r2SCAN meta-GGA predicts that Sc9Ni5Ge8 (#71) (r2SCAN structure, axes a < b < c) has a product of bulk resistivity and electron mean free path for current along a, with constant mean free path of 14.1 ×10⁻¹⁶ Ω m², a ρ₀λ product along b (constant mean free path approximation) of 36.5 ×10⁻¹⁶ Ω m², a ρ₀λ product along c (constant mean free path approximation) of 59.9 ×10⁻¹⁶ Ω m² and a ratio λ/⟨σ⟩ of mean free path to direction-averaged conductivity (constant λ) of 26.1 ×10⁻¹⁶ Ω m². ωB97M-V//r2SCAN+rVV10 predicts that the reaction Hf* + 4 F* + 4 HI(g) → Hf vacancy + HfI4(g) + 4 HF(g) at a top Hf atom (originally bonded to 6 F) on HfF4(100) (1.52 nm² cell) (remark: r2SCAN+rVV10 missed its lab check on which materials etch) has an overall ΔE per removed atom of 5.05 eV. rev-vdW-DF2 on r2SCAN+rVV10 geometries gives one Mg atom on free-standing graphene with a divacancy whose 4 rim atoms are each terminated by one H (remark: the same calculation in r2SCAN+rVV10 missed its lab check) an Eb at the lowest-energy site, relative to the free atom (positive = bound) of 0.19 eV, a saddle-point energy for permeation relative to the free atom of 1.55 eV, a ΔE at the most stable site, relative to an adatom on the defect-free sheet of -0.03 eV and an ETS for penetration vs. adatom on the pristine sheet of 1.70 eV. r2SCAN+rVV10 predicts that single Rh adatom on a free-standing h-BN monolayer containing a single B vacancy (remark: not checked against measurements; leaving the opening costs more) has a trans-sheet penetration energy barrier measured from the as-landed position of 2.57 eV. r2SCAN meta-GGA predicts that an interstitial H atom near the interface of a Si4O5N2 layer on Si(001) (0.5 Å into the Si from interface 2, bonded to 1 N at charge +1, bonded to 1 Si at charge -1, Fermi level at the VBM of Si, against H2 molecules) (remark: one site in one model; not checked against measurements) has a formation energy for a defect charge of 0 of 1.16 eV and a formation energy for a defect charge of -1 of 1.65 eV. r2SCAN on HSE06 geometries gives the V_Ga–O_N pair in hexagonal GaN (charge -1, spin 1/2, about C1 symmetry, nucleus: Ga with 4 N at 1.95 to 1.96 Å, 3.49 Å from the atom with the most spin) a ⁶⁹Ga quadrupole coupling constant of 2.27 MHz and a Voronoi spin population of the atom of -0.002 electrons. optB88-vdW//r2SCAN+rVV10 gives the reaction Ru(tmm)(CO)3 → Ru(tmm)(CO)3* (between the inhibitors; Ru(tmm)(CO)3 = tricarbonyl(trimethylenemethane)ruthenium) at a full inhibitor layer of ethanol (bound by EtOH → C2H5O* + ½ H2; 5.7 per nm²), less one molecule per cell, on clean ruthenium (0001) surface (1.57 nm² cell) (remark: not checked against measurements; the inhibitors move aside, over an unknown barrier) a ΔE_rxn (separated reactants → adsorbed products) of -1.34 eV. r2SCAN + defect scattering theory predicts that Ni on Si's site in TiSi2 (Cmcm) (the 4c Si site whose nearest neighbor is Si at 2.38 Å) (remark: not checked against measurements) has an orientationally averaged specific residual resistivity (dilute limit) of 45.2 μΩ cm per at.%, a dρ_0,a/dc (c → 0) of 34.6 μΩ cm per at.%, a specific residual resistivity along the b axis (dilute limit) of 72.7 μΩ cm per at.% and a dilute-limit defect resistivity per at.% for current along c of 28.3 μΩ cm per at.%. ωB97M-V//ωB97X-D3(BJ) gives the gas-phase dissociative electron attachment e⁻ + MoCl3(NCMe)2 → MoCl2(NCMe)2 + Cl⁻ (NCMe: acetonitrile) (remark: not checked against measurements) a 0 K thermochemical threshold energy of -0.18 eV. harmonic transition-state theory on RPBE//rev-vdW-DF2 gives dissociation of adsorbed SiH3OC(CH3)(CHC(CH3)(O)) into adsorbed SiH2OC(CH3)(CHC(CH3)(O)) and an adsorbed H atom on the Ni/Si-terminated (111) surface of NiSi (remark: a lower, chelated state may have been missed; the barrier may be too low, as DFT didn't follow the whole path) a log10 of the forward rate constant in s⁻¹ at 200 °C of 10.2, a log10 of the forward rate constant in s⁻¹ at 300 °C of 10.5 and a log10 of the forward rate constant in s⁻¹ at 400 °C of 10.8. rev-vdW-DF2 gives MoF on O/Mo(110) at an O precoverage of 6.2 atoms/nm² (1.12 nm² cell) a Bader net charge Q_ads of 0.27 e, an adsorption-induced work function change of 0.19 eV and a highest harmonic vibrational frequency of the adsorbate of 637 1/cm. LAK on r2SCAN geometries gives an H atom (neighbours Ga at 1.59 Å (which has 3 O), Ga at 2.02 Å (4 O); nearest O at 2.73 and 2.74 Å) at an O vacancy holding two H (charge +1; as one H on metal and a hydroxyl; the missing O was bonded to 3 Ga; nearest metals Ga at 1.9 Å, Ga at 1.9 Å, Ga at 2.5 Å, Ga at 3.3 Å and Ga at 3.5 Å) in Ga2O3 in the amorphous phase (remark: not checked against measurements; a learned potential made the glass; this form is never the stable one in HSE06) an isotropic part of the ¹H hyperfine tensor of 5 MHz, a smallest-magnitude principal value of the ¹H hyperfine tensor of 0.8 MHz, a ¹H HFCC (intermediate-magnitude principal component) of 1.3 MHz and a ¹H hyperfine coupling tensor principal component (largest in magnitude) of 13.0 MHz. HSE06 on r2SCAN geometries predicts that a Ga atom (neighbours O at 1.88, 1.88 and 1.92 Å; H at 1.66 Å; nearest metal In at 2.96 Å; 1.66 Å from the defect) at an O vacancy holding one H (charge 0; as H on metal; the missing O was bonded to 2 In, 1 Ga and 1 Zn; nearest metals Ga at 1.9 Å, In at 2.4 Å, Zn at 2.5 Å, In at 2.6 Å and In at 3.6 Å) in amorphous In-Ga-Zn oxide (In:Ga:Zn = 3:2:1) (remark: not checked against measurements; a learned potential made the glass; it may ionize in a larger cell; this method's Ga and In couplings were 30 to 70% too small in two measured radicals; the isotropic part lacks core polarization; this form is never the stable one in HSE06) has a ⁶⁹Ga Fermi-contact hyperfine constant of -76.0 MHz, a smallest-magnitude principal component of the ⁶⁹Ga HFC tensor of -39.0 MHz, a principal ⁶⁹Ga hyperfine coupling constant of intermediate magnitude of -93.0 MHz and a largest-magnitude principal value of the ⁶⁹Ga hyperfine tensor of -97.0 MHz. RPBE on r2SCAN geometries predicts that rhodium interstitial in amorphous Ni55W45 (relaxed from the largest voids, mean over sites) (remark: not checked against measurements; a learned potential made the glass; other atoms move most in some hops; some hops don't start from their lowest state) has an E_sol at the saddle point of the easiest hop, referenced to bulk Rh of 1.71 eV. r2SCAN on r2SCAN+rVV10 geometries gives a surface O atom (bonded to 2 Al; 4.8 Å below the adsorbate-free surface's top heavy atom) beside reacted Mo(NMe2)4 (turned into C8H25MoN4 (with H from the slab, on O)) on am-Al2O3 with a surface OH concentration of 7.2 per nm² (coverage 0.90 per nm²) (remark: one small patch, and a learned potential made the glass; the surface is metastable, as it has a lower form; other products may be lower) a ground-state Bader charge of O of -1.64 e and an O Bader charge (core-hole state, incl. hole charge) of -0.91 e. harmonic transition-state theory on r2SCAN+rVV10//rev-vdW-DF2 gives the reaction CH3C(CH2)C(CH3)CH3* → dmbd* + H* on Ru/Si-terminated CsCl-type RuSi(110) (dmbd: 2,3-dimethylbutadiene) (remark: the same calculation in rev-vdW-DF2 missed its lab check on barriers) a log10 of the forward rate constant in s⁻¹ at 200 °C of 7.0, a log10 of the forward rate constant in s⁻¹ at 300 °C of 8.1, a log10 of the forward rate constant in s⁻¹ at 400 °C of 8.9 and a log10 of the reverse rate coefficient in s⁻¹ per surface site at 300 °C, for unit coverages of the reacting species of 7.0. rev-vdW-DF2//r2SCAN+rVV10 gives the reaction HfI4 → HfI3* + I* on bare Co(0001) (0.84 nm² cell) (remark: r2SCAN+rVV10 missed its lab check on barriers) a reaction barrier from the adsorbed state of 0.31 eV and a transition-state energy referenced to the reactants at infinite separation of -3.70 eV. LAK on r2SCAN geometries gives an In atom (neighbours O at 2.08, 2.10, 2.12, 2.13 and 2.22 Å; nearest metal Zn at 2.97 Å; 4.73 Å from the defect) at an O vacancy (charge +1; the missing O was bonded to 3 In; nearest metals In at 2.1 Å, In at 2.1 Å, In at 2.5 Å, Zn at 2.9 Å and In at 3.3 Å) in amorphous In-Ga-Zn oxide (In:Ga:Zn = 4:2:3) (remark: not checked against measurements; a learned potential made the glass; it may ionize in a larger cell; the isotropic part lacks core polarization; this form is never the stable one in HSE06) an A_iso(¹¹⁵In) of 108 MHz, a weakest principal hyperfine coupling to the indium-115 nucleus of 105 MHz, a ¹¹⁵In hyperfine interaction along the principal axis of second-strongest coupling of 105 MHz and a principal hyperfine parameter Aii of ¹¹⁵In (largest in magnitude) of 114 MHz. ωB97X-D3(BJ) predicts that gaseous SiFBr2I⁻ (doublet, anion of: dibromofluoroiodosilane) has a ∠(Br–Si–F)_max of 102 °, a min ∠Br-Si-I of 103 °, a ∠(Br–Si–I)_max of 150 ° and a θ_F-Si-I of 95 °. DFT-LDA predicts that 5L-MoS2 in the AbA BcB AbA BaB AcA configuration (sites lettered from the bottom, anions in capitals) (remark: not checked against measurements; the LDA lacks long-range dispersion) has an interlayer binding energy per interface of 12.66 meV Å⁻². r2SCAN meta-GGA predicts that a Zn atom (bonded to 3 O; to 4 O without the defect; 1.76 Å from the defect) at an O vacancy (charge 0; the missing O was bonded to 3 In and 1 Zn; nearest metals Zn at 1.8 Å, In at 2.0 Å, In at 2.5 Å, In at 2.7 Å and Zn at 2.8 Å) in a-InZnO (In:Zn = 1:1) (remark: not checked against measurements; a learned potential made the glass; with the core hole its sign may differ) has an initial-state Zn 1s binding energy relative to the average for zinc in the defect-free film of 0.66 eV and a Zn 1s binding energy shift in the initial-state approximation, relative to the same atom without the defect of 0.86 eV. r2SCAN with a full core hole gives an O atom (neighbours Zn at 1.99 Å (which has 4 O), Ga at 2.10 Å (6 O), In at 2.16 Å (6 O), In at 2.23 Å (5 O)) in amorphous multicomponent oxide with In, Ga and Zn cations in a mole ratio of 4:1:1 (defect-free, quenched sample 4, 1 eV broadening, energy scale calibrated to ZnO's measured peak) (remark: such values missed their lab check; a learned potential made the glass) a rising-edge energy at 0.25 Mb in the O K-edge absorption spectrum of 531.76 eV, a center of mass of the O K-edge XAS spectrum between 528 and 548 eV of 538.20 eV, an energy of the 1st of 2 peaks in the oxygen K-edge X-ray absorption spectrum of 534.3 eV and a position of the 2nd of 2 oxygen K-edge absorption peaks of 539.6 eV. r2SCAN-D4//PBE0-D3(BJ) predicts that the gas-phase reaction Ta(NEtMe)5 → Ta(NHMe)(NEtMe)4 + C2H4 (remark: not checked against measurements) has a reaction enthalpy ΔHr at T = 298 K of 72.9 kJ/mol. r2SCAN meta-GGA predicts that monoclinic (P21/c) HfO2 with Ba on 6.25% of the cation sites and compensating vacancies on 3.12% of the O sites (stress-free, one quasi-random Hf30Ba2O62 cell) (remark: not checked against measurements) has a theoretical energy gap (counting any defect levels) of 4.2 eV.